| crystal | symmetry | method | remark | enthalpy of formation [eV/atom] |
|---|---|---|---|---|
| CdMgSSe | Pmm2 | r2SCAN | doubtful: it includes the strain energy of another functional's geometry | -1.18 |
| Hf$_{2}$TiWNi$_{2}$Si$_{6}$ | Cm | r2SCAN | - | -0.43 |